First-principles data

Crystal & System & Method & Remark & Result \\
\hline
(101) face of alpha-cristobalite SiO$_{2}$ with 2.4 O-bound trimethylsilyl groups and 2.4 OH groups per square nanometre & surface Si atom (bonded to O and 2 C, and to O of the adsorbate; 1.3 Å below the adsorbate-free surface's top heavy atom) beside reacted N2O (turned into CH3N2O (with CH3 from the slab, on Si)), adsorbate coverage of 0.61 per nm² & HSE06 ΔSCF on r2SCAN+rVV10 geometries & its lab check passed, but had no case like this; one of several forms of this termination; other products may be lower & BE(Si 2p3/2) relative to E$_{vac}$ of the surface prior to adsorption (single-line experimental calibration) 106.49 eV; silicon 2p3/2 core-electron binding energy shift (ΔCEBE) from the same level in the substrate -1.37 eV \\
clean (10$\bar{1}$0)-oriented AlN surface & Si atom (in C3H9Si; bonded to 3 C, and to N of the surface) of reacted SiMe4 (split into C3H9Si (on Al and N) and CH3 (on Al)), adsorbate coverage of 1.08 per nm² & r2SCAN ΔSCF on r2SCAN+rVV10 geometries & its lab check passed, but had no case like this; other products may be lower & BE(Si 2p3/2) relative to E$_{vac}$ of the surface prior to adsorption (single-line experimental calibration) 105.85 eV \\
clean NiSi(010) (Pnma setting, b the shortest axis) & surface Si atom (bonded to 4 Ni and Si, and to Cl of the adsorbate; 0.1 Å above the adsorbate-free surface's top heavy atom) beside reacted SiHCl3 (split into Cl2HSi (on Ni and Si) and Cl (on Si)), adsorbate coverage of 0.89 per nm² & RPBE ΔSCF on r2SCAN+rVV10 geometries & its lab check passed, but had no case like this; the thin slab distorts; the surface is metastable, as it has a lower form; other products may be lower & Si 2p3/2 binding energy (referenced to the Fermi level, calibrated to one measured line) 99.93 eV; silicon 2p3/2 core-electron binding energy shift (ΔCEBE) from the same level in the substrate 0.25 eV \\
amorphous Si3N4 with 4.3 NH2 and 4.3 NH per nm² & surface Si atom (bonded to 3 N, and to I of the adsorbate; 1.5 Å below the adsorbate-free surface's top heavy atom) beside reacted HfI4 (split into HfI3 (on N) and I (on Si)), coverage 0.86 per nm² & PBEsol ΔSCF on r2SCAN+rVV10 geometries & its lab check passed, but had no case like this; one small patch, and a learned potential made the glass; the surface is metastable, as it has a lower form; other products may be lower & BE(Si 2p3/2) relative to E$_{vac}$ of the surface prior to adsorption (single-line experimental calibration) 105.63 eV; silicon 2p3/2 core-electron binding energy shift (ΔCEBE) from the same level in the substrate 0.52 eV \\
H–Si(100)(2×1) with one Si–H bond per dimer atom & surface Si atom (bonded to H and 2 Si, and to Al of the adsorbate; 0.2 Å above the adsorbate-free surface's top heavy atom) beside reacted AlMe2(OiPr) (inserted into a surface Si-Si bond), adsorbate coverage of 0.85 per nm² & PBEsol ΔSCF on r2SCAN+rVV10 geometries & its lab check passed, but had no case like this; other products may be lower & BE(Si 2p3/2) relative to E$_{vac}$ of the surface prior to adsorption (single-line experimental calibration) 103.65 eV; silicon 2p3/2 core-electron binding energy shift (ΔCEBE) from the same level in the substrate -0.34 eV \\
pristine CoSi$_{2}$(111) terminated by a complete Si–Co–Si triple layer & surface Si atom (bonded to 3 Co and Si, and to Si of the adsorbate; level with the adsorbate-free surface's top heavy atom) beside intact adsorbed SiCl2, adsorbate coverage of 0.91 per nm² & r2SCAN ΔSCF on r2SCAN+rVV10 geometries & its lab check passed, but had no case like this & Si 2p3/2 binding energy (referenced to the Fermi level, calibrated to one measured line) 98.77 eV; silicon 2p3/2 core-electron binding energy shift (ΔCEBE) from the same level in the substrate -0.62 eV; initial-state part of BE(Si 2p3/2) − BE(substrate Si 2p3/2) -0.47 eV; ΔBE_final(Si 2p3/2) vs. substrate peak -0.15 eV \\
O(2×1)/Mo(110) with threefold-hollow adsorption at θ_O = 0.5 & Si atom (in H6NSi3; bonded to 2 H and N, and to Mo of the surface) of reacted trisilylamine (split into H6NSi3 (on Mo and O) and 3 × H (on Mo)), adsorbate coverage of 0.89 per nm² & PBEsol ΔSCF on r2SCAN+rVV10 geometries & its lab check passed, but had no case like this; other products may be lower & Si 2p3/2 binding energy (referenced to the Fermi level, calibrated to one measured line) 99.96 eV \\
bare Si$_{0.5}$Ge$_{0.5}$(100) slab with surface dimers buckled in a p(2 × 2) pattern & surface Si atom (bonded to 3 Si and Ge, and to Al of the adsorbate; 1.8 Å below the adsorbate-free surface's top heavy atom) beside reacted AlMe3 (split into C2H6Al (on Ge and Si) and CH3 (on Si)), adsorbate coverage of 0.82 per nm² & PBEsol ΔSCF on r2SCAN+rVV10 geometries & its lab check passed, but had no case like this; one random arrangement of the alloy; other products may be lower & BE(Si 2p3/2) relative to E$_{vac}$ of the surface prior to adsorption (single-line experimental calibration) 104.41 eV; silicon 2p3/2 core-electron binding energy shift (ΔCEBE) from the same level in the substrate 0.12 eV \\
adsorbate-free W(110) & Si atom (bonded to N and 3 C; one of 2 alike) of intact adsorbed SiMe3(NHSiMe3), adsorbate coverage of 0.88 per nm² & RPBE ΔSCF on r2SCAN+rVV10 geometries & its lab check passed, but had no case like this; at best metastable, as a reacted form is lower & Si 2p3/2 binding energy (referenced to the Fermi level, calibrated to one measured line) 101.14 eV \\
clean (001) face of TiSi$_{2}$ in the C54 structure & surface Si atom (bonded to Si and 4 Ti, and to P of the adsorbate; 0.1 Å above the adsorbate-free surface's top heavy atom) beside reacted PH3 (split into PH2 (on Si and Ti) and H (on Si and Ti)), adsorbate coverage of 0.64 per nm² & RPBE ΔSCF on r2SCAN+rVV10 geometries & its lab check passed, but had no case like this; the thin slab distorts; the surface is metastable, as it has a lower form; other products may be lower & Si 2p3/2 binding energy (referenced to the Fermi level, calibrated to one measured line) 99.46 eV; silicon 2p3/2 core-electron binding energy shift (ΔCEBE) from the same level in the substrate 0.38 eV \\